First-principles data

formula	symmetry	theory	min. NN distance for Si [angstrom]
SiC	Cm	DFT-PBE	1.903
silica	C2/c, No. 15	DFT-PBE	1.615
SiGe	Cc	DFT-PBEsol	2.354